DFT results

Within r2SCAN meta-GGA, NiSi2 (nickel disilicide) [No. 225] (CaF2 prototype, tensile axis ∥ [100], all other σij = 0) is found to have a length of the most stretched Si–Si bond at 12.5% tensile strain of 3.028 angstrom, a length of the most stretched Si–Si bond at 15% tensile strain of 3.096 angstrom, a length of the most stretched Si–Si bond at 17.5% tensile strain of 3.163 angstrom, a length of the most stretched Si–Si bond at 20% tensile strain of 3.230 angstrom, a length of the most stretched Si–Si bond at 22.5% tensile strain of 3.297 angstrom and a length of the most stretched Si–Si bond at 25% tensile strain of 3.365 angstrom. TaSi2 (tantalum disilicide) [No. 180] (C40-type, [2-1-10] tensile loading, transverse and shear stresses relaxed) was studied in r2SCAN meta-GGA, where its length of the most stretched Si–Si bond at 0% tensile strain equals 2.830 angstrom, its length of the most stretched Si–Si bond at 1% tensile strain equals 2.859 angstrom, its length of the most stretched Si–Si bond at 2.5% tensile strain equals 2.902 angstrom, its length of the most stretched Si–Si bond at 5% tensile strain equals 2.971 angstrom, its length of the most stretched Si–Si bond at 7.5% tensile strain equals 3.042 angstrom and its length of the most stretched Si–Si bond at 10% tensile strain equals 3.118 angstrom.